[RPBE] adsorbed Co cluster of size n = 4 on Cu(100), lowest-energy isomer identified, without surface reaction (remark: the same calculation in r2SCAN+rVV10 missed its lab check): binding energy per atom relative to isolated adatoms (positive = bound) = 0.68 eV, detachment energy of one atom to an isolated adatom = 1.29 eV, E/atom above the bulk metal = 1.06 eV, mean adsorption energy per atom relative to free atoms (positive = exothermic) = 3.30 eV, fragmentation energy, N → 2 + 2 atoms, both fragments adsorbed = 1.39 eV
[CCSD(T) with measured sublimation enthalpies] the reaction Ru(cod)(CO)3(g) + 19/2 O2(g) → Ru(s) + 11 CO2(g) + 6 H2(g), cod: 1,5-cyclooctadiene: reaction enthalpy at 298 K = -41.00 eV